Calculated properties

tetragonal (P42/nmc) HfO2:Gd with Gd at a cation-site fraction of 6.25% and compensating V_O at an O-site fraction of 1.56%, -1% biaxial strain relative to the polar phase's (001) plane, lowest-energy orientation for this phase, one Hf30Gd2O63 SQS cell | PBEsol (remark: not checked against measurements) | pseudocubic short-axis length 4.986 Å | intermediate pseudocubic lattice parameter 5.096 Å | pseudocubic long-axis length 5.194 Å
vacancy-compensated Be-doped Hf0.5Zr0.5O2 (monoclinic, P21/c) with 3.12% Be on cation sites and 1.56% vacancies on O sites, +2% biaxial strain relative to the polar phase's (001) plane, lowest-energy orientation for this phase, one Zr16Hf15BeO63 SQS cell | LDA (remark: not checked against measurements) | pseudocubic short-axis length 5.081 Å | intermediate pseudocubic lattice parameter 5.095 Å | pseudocubic long-axis length 5.294 Å
Ce-doped monoclinic HfO2 (P21/c) with 6.25% of cation sites substituted, -1% biaxial strain relative to the polar phase's (001) plane, lowest-energy orientation for this phase, one Hf30Ce2O64 SQS cell | LDA (remark: not checked against measurements) | pseudocubic short-axis length 4.956 Å | intermediate pseudocubic lattice parameter 5.148 Å | pseudocubic long-axis length 5.277 Å
Mg-doped antipolar orthorhombic Pbca Hf0.5Zr0.5O2 with 6.25% Mg on the cation sites and 3.12% charge-compensating O vacancies on the O sites, no applied stress, one SQS realization with cell contents Hf15Zr15Mg2O62 | PBEsol (remark: not checked against measurements) | pseudocubic short-axis length 5.011 Å | intermediate pseudocubic lattice parameter 5.084 Å | pseudocubic long-axis length 5.193 Å